non-crystalline Si$_{3}$N$_{4}$ functionalized with NH$_{2}$ at 4.3 groups/nm² and NH at 4.3 groups/nm², surface N atom (bonded to 3 Si; 3.6 Å below the adsorbate-free surface's top heavy atom) beside intact adsorbed BuNH2, adsorbed at a surface density of 0.86 × 10¹⁴ per cm² by HSE06 ΔSCF on r²SCAN+rVV10 geometries (remark: its lab check passed, but had no case like this; one small patch, and a learned potential made the glass; the surface is metastable, as it has a lower form; a bond of the surface opens) -> nitrogen 1s ionisation energy referred to the adsorbate-free surface's vacuum level after calibration against a single measured line 401.29 eV, ΔBE(N 1s) vs. the substrate peak 0.22 eV